Task: estimate the r2SCAN+rVV10 result for Ag1 Cl6 K1 Th1 (P-6, No. 174).
Answer: formation energy -2.10 eV per atom

Q: What does DFT (PBE) give for cubic Laves phase LaRu2?
A: The density is 9.88 g/cm³, the energy above competing phases is 36 meV/atom, the cohesive energy is 6.00 eV/atom and the states at Fermi level is 1.30 per eV per atom.

Task: estimate the r2SCAN+rVV10 result for Cu1 Ge1 I3 (Pm, No. 6).
Answer: computed band gap 0.76 eV

Q: What does VASP (PBEsol with hybrid band edges) give for SnSe grown at 350 °C (anion share 1) with Li at a doping level of 10^17.5 cm⁻³?
A: The log10 of the holes per cm³ is 18.33, the log10 of the compensating charge per cm³ is 12.03 and the supersaturation is -0.325 eV.

Task: estimate the r2SCAN+rVV10 result for Br6 K3 Sc1 (R3, No. 146).
Answer: net magnetic moment 0.00 μB per atom

Task: estimate the DFT (PBEsol) result for C2 Rh1 Th1 (Amm2, No. 38).
Answer: density 10.56 g/cm³ and states at Fermi level 0.57 per eV per atom

Task: estimate the r2SCAN+rVV10 result for SrSnO3 (Imma).
Answer: density 6.42 g/cm³, energy above competing phases -49 meV/atom and cohesive energy 5.35 eV/atom
In the lab, SrSnO3 (perovskite, Pnma) shows a density of 6.434 g/cm³ (from unit-cell volume).

Task: estimate the the learned potential PET-MAD (on structures that it relaxed and DFT didn't) result for F1 Mg2 N1 (I41/amd, No. 141) (ion: Mg, by: vacancy).
Answer: migration barrier for Mg by vacancies, by a learned potential 0.56 eV and migration barrier for Mg by vacancies in all three directions, by a learned potential 1.93 eV

Q: What does DFT (PBE) give for Ce1 Rh1 (Cmcm, No. 63)?
A: The computed band gap is 0.00 eV.
In the lab, it shows a band gap of 0 eV (a metal, no gap).

Q: What does DFT (r2SCAN) give for the (001) facet of Al1 Sb1 Zr1 (P4/nmm, No. 129)?
A: The barrier to splitting gaseous H2 in r2SCAN is 1.78 eV, the barrier to splitting adsorbed H2 in r2SCAN is 1.95 eV, the transition-state energy for splitting H2 in r2SCAN is 1.78 eV and the adsorption energy of whole H2 in r2SCAN is -0.17 eV.

Task: estimate the PBE0 result for RbBeVO4 (F-43m).
Answer: net magnetic moment 0.00 μB per atom

Q: What does r2SCAN+rVV10 give for the (0001) facet of V2CP MAX phase?
A: The work function is 5.63 eV.

Q: What does hybrid DFT (HSE06) give for ordered AlAs0.8P0.2 (Cmc21, No. 36)?
A: The computed least direct gap is 2.65 eV.

Task: estimate the r2SCAN+rVV10 result for NaCeNTe (P4/nmm).
Answer: formation energy -1.49 eV per atom

Task: estimate the VASP (PBEsol with hybrid band edges) result for GaSb, doped with 10^19.56 cm⁻³ Zn, grown at 700 °C with anion share 0.75 and 10^−1 bar of hydrogen, annealed at 400 °C (remark: in holes, at the solubility limit).
Answer: log10 of the doping limit per cm³ 20.41

Q: What does DFT (r2SCAN) give for B6 Ni2 Tb1 (Immm, No. 71)?
A: The formation energy is -0.41 eV per atom.